gaseous Me2SO, name: dimethyl sulfoxide / ωB97M-V//ωB97X-D3(BJ) / energy of the optimised cation relative to the vertically ionised molecule -0.24 eV
gaseous ZnMe2(NH3), name: amminedimethylzinc / ωB97M-V//ωB97X-D3(BJ) / energy of the optimised cation relative to the vertically ionised molecule -0.93 eV